Compound & Space group & System & Functional & Result \\
\hline
Fe6AlGe & P4/mmm, tetragonal & Ge-site As (As_Ge), 1-in-4 replacement & DFT (r2SCAN) & DOS within ~0.4 eV of EF 0.468 states/eV per atom; spin polarisation near the Fermi level -9.31 %; net magnetic moment of the simulation cell (spin only) 60.28 μ_B; maximum spin magnetic moment on a single atom 2.679 μ_B \\
β-MoB2 & R-3m, rhombohedral & Mo-site Zn (Zn_Mo), 1-in-8 replacement & BEEF-vdW & DOS within ~0.4 eV of EF 0.251 states/eV per atom \\
TaMoCo4 & C2/m, monoclinic & neutral Ta antisite on the Co site (Ta_Co) (site 3 of 3), pure-element reservoirs, 36-atom supercell & PET-OMat-S (machine-learned potential) & formation enthalpy 0.12 eV \\
LaTi2Rh2(100) surface & I4/mmm, tetragonal & slab thickness = 6.4 Å & hybrid DFT (HSE06) & DOS within ~0.2 eV of EF 0.745 states/eV per atom \\